DFT results

C diffusion in bulk Ir / RPBE+D4 (remark: the same calculation in r2SCAN missed its lab check) / Arrhenius activation energy for diffusion, including any point-defect formation term 1.78 eV
Sc diffusion in the fcc Rh matrix, away from grain boundaries / r²SCAN (remark: this method missed its lab check) / Arrhenius activation energy for diffusion, including any point-defect formation term 3.51 eV
Ta grain-boundary diffusion in the (11-23)[1-100] symmetric tilt GB of HCP Ru / PBEsol (remark: the same calculation in r2SCAN missed its lab check; may depend on the cell's width) / Q = E_f + Em along [1-100] (E_f = 0 if no defect must form) 3.40 eV / Q = E_f + Em along [11-2-2] (E_f = 0 if no defect must form) 3.40 eV / minimum activation energy over directions, referenced to bulk diffusion -1.96 eV / Ea,gb(min) − Ea,bulk + ΔE_seg -2.88 eV